* La4Pt4SbP3 [Imm2]: DFT (LDA) density of states within about 0.4 eV of the Fermi level 0.445 states/eV per atom
* CuInGa₄O₈ [F4̄3m]: BEEF-vdW density of states within about 0.4 eV of the Fermi level 0.499 states/eV per atom, largest spin moment on one atom 0.067 μB
* IrGe [Pnma]: hybrid DFT (HSE06) density of states within about 0.4 eV of the Fermi level 0.380 states/eV per atom
* Mg8Ni3Rh [C2/m]: DFT-PBEsol density of states within about 0.4 eV of the Fermi level 0.452 states/eV per atom, highest zone-centre vibration of the computed cell 319.8 cm⁻¹, energy of mixing from Mg2Rh and Mg2Ni in the I4/mmm structure 0.958 meV/atom
* CrTaAs₂ [P3̄m1]: DFT (r2SCAN) density of states within about 0.4 eV of the Fermi level 0.474 states/eV per atom, highest zone-centre vibration of the computed cell 249.7 cm⁻¹, largest spin moment on one atom 3.223 μB
* CuAu-I-type MnPd: r2SCAN+SOC density of states within about 0.4 eV of the Fermi level 0.325 states/eV per atom, largest spin moment on one atom 4.135 μB, largest orbital moment on one atom, in size 0.005 μB [observed: MnPd (CuAuI type, P4/mmm): ordered moment 4.4 μB (for Mn, 298 K, neutron diffraction)]
* Ca₂Rh₃Zn [R3̄m]: rev-vdW-DF2 density of states within about 0.4 eV of the Fermi level 0.864 states/eV per atom
* Mg₂Ni [C2/m]: DFT-PBEsol density of states within about 0.4 eV of the Fermi level 0.495 states/eV per atom, highest zone-centre vibration of the computed cell 307.1 cm⁻¹
* IrPt3Sn8 [Pm-3m]: hybrid DFT (HSE06) (remark: doubtful) density of states within about 0.4 eV of the Fermi level 0.291 states/eV per atom, energy of mixing from PtSn2 and IrSn2 in the Fm-3m structure -24.66 meV/atom
* NbV₂ [Fd3̄m]: HISS density of states within about 0.4 eV of the Fermi level 1.001 states/eV per atom
* Ge₃In₂S₆ [R3m]: vdW-DF2 density of states within about 0.4 eV of the Fermi level 0.167 states/eV per atom
* CdSc₄Zr [P4/mmm]: DFT-PBEsol density of states within about 0.4 eV of the Fermi level 1.375 states/eV per atom, highest zone-centre vibration of the computed cell 221.4 cm⁻¹
* LaNi [C2/m]: hybrid DFT (HSE06) density of states within about 0.4 eV of the Fermi level 0.828 states/eV per atom, highest zone-centre vibration of the computed cell 241.6 cm⁻¹
* ZrSc₂Pt₃Pd₃In₃ [Imm2]: HISS density of states within about 0.4 eV of the Fermi level 0.378 states/eV per atom
* MgTa₃B₈ [P6/mmm]: r2SCAN-L density of states within about 0.4 eV of the Fermi level 0.248 states/eV per atom
* Co₂NbV [P4/mmm]: hybrid DFT (HSE06) density of states within about 0.4 eV of the Fermi level 0.844 states/eV per atom, highest zone-centre vibration of the computed cell 309.3 cm⁻¹, energy of mixing from CoV and CoNb in the P4/mmm structure 14.53 meV/atom